Computed values

ordered InP0.25As0.5Sb0.25 (space group #115) was studied in PET-OMat-S (machine-learned potential), where its shear modulus (Hill average) equals 23.74 GPa, its Young's modulus (Hill average) equals 60.92 GPa, its elastic constant C11 equals 82.67 GPa, its elastic constant C12 equals 21.43 GPa, its elastic constant C13 equals 36.51 GPa and its elastic constant C33 equals 66.51 GPa.

Within PET-OMat-S (machine-learned potential), Cu3AlNi2O6 (space group #12) is found to have a shear modulus (Hill average) of 54.37 GPa, a Young's modulus (Hill average) of 144.4 GPa, a highest zone-centre vibration of the computed cell of 699.2 cm⁻¹, an energy of mixing from CuNiO2 and CuAlO2 in the R-3m structure of -13.44 meV/atom, a Poisson's ratio (Hill average) of 0.328 and a longitudinal speed of sound in a polycrystal of 6.204 km/s.

ordered HgS0.25Te0.75 (space group #160) was studied in Stillinger-Weber (force field), where its shear modulus (Hill average) equals 15.88 GPa, its Young's modulus (Hill average) equals 42.87 GPa, its elastic constant C11 equals 71.10 GPa, its elastic constant C12 equals 37.59 GPa, its elastic constant C13 equals 34.13 GPa and its elastic constant C33 equals 73.29 GPa.

MgSc3Co2 (space group #123) was studied in PBEsol, where its shear modulus (Hill average) equals 40.06 GPa, its Young's modulus (Hill average) equals 102.0 GPa, its elastic constant C11 equals 168.3 GPa, its elastic constant C12 equals 37.32 GPa, its elastic constant C13 equals 55.99 GPa and its elastic constant C33 equals 76.73 GPa.

Within PET-OMAD-S (machine-learned potential), Cs2HgGeSe4 (space group #82) is found to have a shear modulus (Hill average) of 6.22 GPa, a Young's modulus (Hill average) of 16.98 GPa, an elastic constant C11 of 41.74 GPa, an elastic constant C12 of 25.76 GPa, an elastic constant C13 of 13.48 GPa and an elastic constant C33 of 20.51 GPa.

Within PET-OMat-S (machine-learned potential), NaIrSe2 (space group #160) is found to have a shear modulus (Hill average) of 24.86 GPa, a Young's modulus (Hill average) of 64.87 GPa, an elastic constant C11 of 120.8 GPa, an elastic constant C12 of 43.61 GPa, an elastic constant C13 of 10.04 GPa and an elastic constant C33 of 130.8 GPa.

Within PET-OMat-S (machine-learned potential), ZrTiZn (space group #107) is found to have a shear modulus (Hill average) of 45.81 GPa, a Young's modulus (Hill average) of 118.7 GPa, an elastic constant C11 of 147.0 GPa, an elastic constant C12 of 62.44 GPa, an elastic constant C13 of 81.83 GPa and an elastic constant C33 of 127.0 GPa.

CaScNi2Al4 (space group #38) was studied in MACE-MPA-0 (machine-learned potential), where its shear modulus (Hill average) equals 52.11 GPa, its Young's modulus (Hill average) equals 128.0 GPa, its Poisson's ratio (Hill average) equals 0.228, its longitudinal speed of sound in a polycrystal equals 6.231 km/s, its transverse speed of sound in a polycrystal equals 3.700 km/s and its elastic Debye temperature equals 475.1 K.